According to PBEsol, BaLi4Sb2 in R-3m has a volume of 24.1 Å³/atom.
According to revTPSS, SrHgAs in P-6m2 (in the SrAuAs lattice) has a density of states within about 0.2 eV of the Fermi level of 0.539 states/eV per atom and a mean Fermi velocity of 5.464 10⁵ m/s.
At the PBEsol level, TaWMo2C4 in P3m1 (at 1.5 GPa) shows a volume of 10.4 Å³/atom.
At the vdW-DF3-opt1 level, Ru2PtAl4 in R-3m shows a volume of 14.9 Å³/atom.
According to PBEsol, CuInBr4 in I-4 has a lowest optical phonon at the zone centre (negative if imaginary) of 37.69 cm⁻¹.
According to OFR2, MnCo2In in Fm-3m has a formation energy of 0.01 eV/atom.
At the SCAN+rVV10 level, Sb2O2Te in I4/mmm shows a formation energy of -0.84 eV/atom.
At the r2SCAN level, LaRuAl in C2/m shows a density of states within about 0.2 eV of the Fermi level of 0.585 states/eV per atom, a shear modulus (Hill average) of 33.09 GPa, a Young's modulus (Hill average) of 86.30 GPa, a Poisson's ratio (Hill average) of 0.304, a longitudinal speed of sound in a polycrystal of 4.199 km/s and a transverse speed of sound in a polycrystal of 2.228 km/s.
At the r2SCAN level, Na2CeN2 in P-3m1 shows a density of 4.722 g/cm³, a mean distance to the nearest neighbour of 2.431 Å, a lattice constant a of 3.709 Å, a lattice constant c of 6.319 Å and a mean distance from the Na site to its 7 nearest neighbours of 2.601 Å.
According to GLLB-SC, Al3N2As in Cmc21 has a calculated band gap of 3.73 eV.
According to PET-OMat-S (machine-learned potential), CuInSn2O6 in R3 ([0001] axis strained uniaxially by -4.5%) has an energy relative to the unstrained cell of 8.604 meV/atom and a uniaxial stress, positive in tension of -4.587 GPa.
According to r2SCAN, AgAu3Pb in C2/c (remark: doubtful: it relaxed to a cell whose proportions differ from the given one's by over 8%) has a volume of 19.8 Å³/atom.
At the PBEsol level, NpRh2Ge2 in I4/mmm (+1.5% biaxial (110) strain at constant perpendicular cell length) shows a mean distance to the nearest neighbour of 2.588 Å, a shortest distance from Np to its first shell of neighbours of 3.138 Å and a longest distance from Np to its first shell of neighbours of 3.340 Å.
At the PBEsol level, SmCoGa in P4/nmm shows a density of states within about 0.2 eV of the Fermi level of 3.976 states/eV per atom, a spin polarisation near the Fermi level of 90.92 % and a largest spin moment on one atom of 5.494 μB.
According to HSE06+D3, La2GeBr2 in P-3m1 ([1-100]–[11-20] shear strain: +3.38%) (remark: doubtful) has an electron effective mass of 0.31 m_e.
At the r²SCAN+D3(BJ) level, alpha-CF4 in C2/c (at a pressure of 2 GPa) (remark: doubtful) shows a hole mass (harmonic mean over directions) of 6.558 m_e.